Simulation summary

Task: estimate the HSE06 result for Li$_{5}$H$_{4}$F (space group R$\bar{3}$m, No. 166).
Answer: minimum optical phonon frequency ω$_{min}$ at the Γ point (imaginary modes negative) 139.3 cm^-1

Task: estimate the LDA result for Ti8NbVCo2 (space group I4/mmm).
Answer: calculated E$_{g}$ 0.00 eV

Q: What does r2SCAN give for HfNbTi$_{2}$N$_{4}$ (space group Cmmm, No. 65)?
A: The D(E) averaged from about 0.2 eV below to about 0.2 eV above E$_{F}$ is 0.416 states/eV per atom.

Task: estimate the LDA result for Hg$_{3}$BiClI$_{2}$ (space group Pm, No. 6).
Answer: volume per atom 33.3 A^3/atom